Computed values

[r2SCAN meta-GGA] Zr₄CoN₂ [No. 63]: ρλ product along the least favorable axis = 70.8 ×10⁻¹⁶ Ω m²